HSE06-D3(BJ)//r²SCAN+rVV10 with a ωB97M-V cluster correction run on H-covered Ge(110) with one adatom bound to each topmost Ge, etch step (*Ge)(*GeH)2Ge(OH) + HF(g) → (*Ge)(*GeH)GeF(OH) + *GeH2 (HF breaking the Ge-Ge chain bond), 1.36 nm² cell (remark: not checked against measurements) finished: adsorption energy before reaction (negative if bound) = -0.51 eV, reaction energy (from the separated reactants to the product) = 0.45 eV
RPBE//r²SCAN+rVV10 run on amorphous SiO2 with 4.1 OH per nm², etch step (*O)3SiF + HF(g) → (*O)2SiF2 + *OH (HF breaking the Si-O back bond), at a site where one Si atom starts bonded to F at 1.59, O at 1.60, O at 1.63, O at 1.63 Å, 1.45 nm² cell (remark: not checked against measurements; one patch of a glass that a learned potential made; one site of one small amorphous model; the reference surface relaxed to a lower form; the surface is metastable, as it has a lower form) finished: adsorption energy before reaction (negative if bound) = -0.29 eV
rev-vdW-DF2//r²SCAN+rVV10 run on ScF₃(100) surface at a six-coordinate site, ligand transfer F* + AlCl(CH3)2 → Cl* + AlF(CH3)2, which hands Cl to a top Sc atom (originally bonded to 6 F), 1.62 nm² cell (remark: not checked against measurements) finished: adsorption energy before reaction (negative if bound) = -1.93 eV, reaction energy (from the separated reactants to the separated products) = -0.11 eV, reaction energy (from the separated reactants to the adsorbed products, before desorption) = -2.27 eV, desorption energy of the gaseous product = 2.16 eV
HSE06-D3(BJ)//r²SCAN+rVV10 run on clean GaAs(110), strained by +3.0% in its plane, reaction PH3(g) → PH2* + H* (dissociative adsorption; PH2 goes to the Ga atom and H to the As atom) at two bonded surface atoms (bare Ga and bare As), 1.44 nm² cell (remark: not checked against measurements) finished: adsorption energy before reaction (negative if bound) = -0.96 eV, reaction energy (from the separated reactants to the product) = -0.78 eV